With PET-OMat-S (machine-learned potential), we obtain for W substituting for Si in Co3Si in P63/mmc (1 in 6) an energy of substitution of 0.98 eV.
With r2SCAN+rVV10, we obtain for Al substituting for Ga (site 3 of 3) in a sheet of InGa3Se4 (1 in 12) an energy of substitution of -0.42 eV.
With MACE-MPA-0 (machine-learned potential), we obtain for a substitutional niobium impurity at the iron site in L12 Ni3Fe (substitution level 1/8) an energy of substitution of -0.24 eV.
With r2SCAN meta-GGA, we obtain for Cd substituting for In in AgInTe2 in I-42d (1 in 8) (remark: doubtful) an energy of substitution of 0.48 eV.